Computed values

1. rhombohedral HfNiO3 in R-3, rhombohedral: r²SCAN+U density 8.37 g/cm³, energy above competing phases 112 meV/atom